formula, space group, theory, result
CdZn₅O₆, "P3m1, #156", SevenNet-0 (machine-learned potential), single-crystal elastic constant C44 26.89 GPa; Poisson's ratio (Hill) 0.378; polycrystalline P-wave velocity 5.445 km/s; transverse elastic wave velocity in the polycrystal 2.409 km/s; elastic Debye temperature θ_D 343.3 K
RhCo, "P6̄m2, #187", PET-OMat-S (machine-learned potential), single-crystal elastic constant C44 90.47 GPa
ordered Ge₁.₅Si₁.₅N₄, "P6̄, #174", DFT (PBE), single-crystal elastic constant C44 81.38 GPa
TiMoN₂, "P3̄m1, #164", PET-OMAD-S (machine-learned potential), single-crystal elastic constant C44 209.8 GPa; Poisson's ratio (Hill) 0.244; polycrystalline P-wave velocity 8.651 km/s; transverse elastic wave velocity in the polycrystal 5.033 km/s; elastic Debye temperature θ_D 781.9 K